Simulation summary

TASK predicts that SnSSe (P6₃mc, #186) has a calculated smallest direct gap of 1.856 eV. GGA-PBEsol gives GeSi₂ (Cm, #8) a lattice constant a of 20.22 Å, a lattice constant b of 3.895 Å, a lattice constant c of 6.739 Å, a density of 3.419 g/cm³, a mean distance to the nearest neighbour of 2.370 Å and a β of the conventional cell of 109.4 °.